Q: What does r²SCAN+rVV10 give for the clean ZrN(100) surface after uptake of 4.8 S atoms/nm² (periodic surface cell, 0.84 nm² in area) (remark: a rebuilt layer, which a real surface needn't reach; from a provisional projection)?
A: The average ICOHP of the intact Zr–N back bonds before surface modification (lifted surface Zr bonded to 3 added S) is -3.58 eV and the bond-averaged ICOHP after modification between a lifted surface Zr bound to 3 added S and the N neighbours to which it is still back-bonded is -3.41 eV.